We ran GGA-PBE on lanthanum bismuth antimonide (La$_4$BiSb) in I4mm and found that its lattice constant a is 4.691 Å and its lattice constant c is 18.39 Å.
When a F$_{O}$ center (next to 1 Sn and 1 Ti) in barium titanium tin oxide (Ba$_2$TiSnO$_6$) in Amm2 (16.7% F substitution) is calculated with r²SCAN, the lattice constant a is 8.458 Å, the lattice constant b is 5.814 Å, the lattice constant c is 5.814 Å, the mean distance from the doped site to its 2 nearest neighbours is 2.238 Å and the change in volume per atom is 4.850 %.
We ran DFT-LDA on TaMnIrAl in F-43m and found that its lattice constant a is 6.022 Å, its density is 13.84 g/cm³, its mean distance to the nearest neighbour is 2.608 Å and its shortest distance between two atoms is 2.608 Å.
We ran r²SCAN on CrCo2Si in Fm-3m and found that its lattice constant a is 5.589 Å.